{"formula": "K2MgH3F", "sg": "Immm", "xc": "r2SCAN meta-GGA", "a [Å]": 3.982, "b [Å]": 4.058, "c lattice constant [Å]": 13.44, "theoretical density [g/cm3]": 1.904, "mean distance to the closest neighbouring atom [Å]": 2.220, "shortest F–neighbor distance in the first coordination shell [Å]": 2.029}
{"formula": "monoclinic LaAuSe₂ (lanthanum gold selenide)", "sg": "C2/m", "case": "biaxially strained by -3% in the (001) plane", "xc": "r2SCAN meta-GGA", "a [Å]": 7.462, "b [Å]": 4.699, "c lattice constant [Å]": 7.091, "theoretical density [g/cm3]": 6.929, "mean distance to the closest neighbouring atom [Å]": 2.565, "shortest Se–neighbor distance in the first coordination shell [Å]": 2.419}
{"formula": "monoclinic Ca₅NbO₆ (calcium niobium oxide)", "sg": "C2/m", "case": "+2.4% axial strain in the [100] direction", "xc": "PET-OMat-S (machine-learned potential)", "V/N [Å3/atom]": 13.8}
{"formula": "tetragonal YNi₂GeP", "sg": "I4mm", "xc": "PET-OMat-S (machine-learned potential)", "VRH shear modulus G [GPa]": 60.91, "Young's modulus (Voigt–Reuss–Hill average) [GPa]": 157.6, "elastic stiffness constant C11 [GPa]": 209.4, "elastic stiffness constant C12 [GPa]": 59.65, "elastic stiffness constant C13 [GPa]": 103.2, "elastic stiffness constant C33 [GPa]": 200.4}